{"compound": "Sr2NiUO6", "space_group": "P21/c", "system": "(010) surface, ending in half a plane of O over half a plane of O and Sr, from the bulk band edges", "method": "r2SCAN+U", "ionization potential [eV]": 5.99}
{"compound": "(1 1 0) Cs2KCoF6 surface", "space_group": "Immm, #71", "system": "F termination above 2 Cs, from the bulk band edges", "method": "r2SCAN+U", "ionization potential [eV]": 6.40}